Simulation summary

- Si on C's site near the interface of nitrided SiO2 on the polar faces of 4H-SiC, 5.8 Å into the 4H-SiC from interface 2, the C face, (000-1), of 4H-SiC against nitrided SiO2, at a site bonded to 4 Si: HISS (remark: one site in one model; one charge is only metastable; the same calculation in HSE06 missed its lab check) +2/+1 CTL referenced to the 4H-SiC VBM -0.22 eV